Within HSE06 at r2SCAN's lattice, N substituting for O next to Al substituting for Si in quartz (silicon dioxide) (P3₂21, #154) (charge state 0, C1 symmetry) is found to have an average distance between the defect Al atom and 3 neighboring O atoms of 1.697 Å and a N-Si bond distance at the defect site of 1.770 Å.